DFT results

[DFT-r2SCAN] Ti2MnFe3 in R-3m: mean atomic volume = 13 A^3/atom
[r2SCANh] Ag2Ba2Bi2PbTe4 in R-3m: mean atomic volume = 37 A^3/atom